Within r2SCAN, a W atom (bonded to 1 H at 1.85 Å and 10 W at 2.74 to 3.23 Å; bonded to the added H; 3.1 Å into the electrode from the electrode's outer plane that the polarization points away from) at interstitial H (3.0 Å into the electrode from the electrode's outer plane that the polarization points towards) in a stack of W(001)/orthorhombic Hf$_{0.5}$Zr$_{0.5}$O$_{2}$/W(001) stack (remark: one small model of the interface) is found to have a net atomic charge of W from Bader analysis of the ground state of 0.11 e.

Within r2SCAN on r2SCAN+rVV10 geometries, a W atom (in F5W; bonded to 5 F, and to 2 O of the surface) of reacted WF6 (split into F5W (on Al and O) and F (on Al)) on pristine surface of amorphous Al$_{2}$O$_{3}$ (surface coverage 0.90 nm⁻²) (remark: one small patch, and a learned potential made the glass; other products may be lower; less sure, as electrons probably drifted into a level that the hole pulls down) is found to have a Bader atomic charge q(W) in the core-hole final state, hole charge counted of 3.07 e and a change in adsorbate Bader electron population from the ground state to the core-hole state (overestimates electron transfer) of 0.74.

A W atom (bonded to 6 C) of intact adsorbed W(CO)6 on clean monoclinic HfO$_{2}$(-111) surface (surface coverage 0.76 nm⁻²) was studied in r2SCAN on r2SCAN+rVV10 geometries, where its Bader atomic charge q(W) in the electronic ground state equals 1.59 e, its Bader atomic charge q(W) in the core-hole final state, hole charge counted equals 1.31 e and its change in adsorbate Bader electron population from the ground state to the core-hole state (overestimates electron transfer) equals 0.16.

A W atom (bonded to 5 Cl, and to 2 Mo of the surface) of intact adsorbed WCl5 on adsorbate-free Mo (110) facet (surface coverage 0.89 nm⁻²) was studied in r2SCAN on r2SCAN+rVV10 geometries (remark: at best metastable, as a reacted form is lower), where its Bader atomic charge q(W) in the electronic ground state equals 1.26 e, its Bader atomic charge q(W) in the core-hole final state, hole charge counted equals 0.84 e and its change in adsorbate Bader electron population from the ground state to the core-hole state (overestimates electron transfer) equals 1.23.

Within r2SCAN, one W interstitial in organosilicate glass (SiCOH) with one CH3 per Si (charge state q = 0, arithmetic mean over cells) (remark: the glass is a bond-switching model) is found to have an atoms-in-molecules charge of W in the pre-migration state of 1.78 e, a M$_{tot}$ at the migration IS of 0.0 μ_B, a closest-atom distance from W at the starting site for migration of 1.66 Å and a strain energy of the glass in the initial state of migration of 13.10 eV.

an W-atom interstitial in amorphous SiCN:H film material with hydrogen concentration of 21 at.% (charge state 0, averaged over the lowest-energy site in each cell) was studied in r2SCAN (remark: the glass is a bond-switching model; the guest binds to a flaw of the glass in some cells), where its W Bader charge equals 0.76 e and its net spin magnetization equals 1 μ_B.

Within r2SCAN on r2SCAN+rVV10 geometries, a surface W atom (bonded to 10 W, and to C of the adsorbate; level with the adsorbate-free surface's top heavy atom; one of 3 alike) beside reacted CF2 (split into CF (on W) and F (on W)) on adsorbate-free W (110) facet (surface coverage 0.88 nm⁻²) (remark: other products may be lower) is found to have a Bader atomic charge q(W) in the electronic ground state of 0.27 e, a Bader atomic charge q(W) in the core-hole final state, hole charge counted of -0.33 e and a range of initial-state W 4f7/2 core-level shifts among like atoms (max − min) of 0.23 eV.

A Mg–W defect pair ($\mathrm{Mg_{In}}$–$\mathrm{W_{In}}$) in bixbyite In$_{2}$O$_{3}$ (#206) (charge +2, on the In site with 6 O at 2.18 Å and the In site with 6 O at 2.13 to 2.23 Å, atom: W with 6 O at 1.85 to 2.11 Å, part of the defect) was studied in r2SCAN, where its ground-state q$_{Bader}$(W) equals 3.01 e.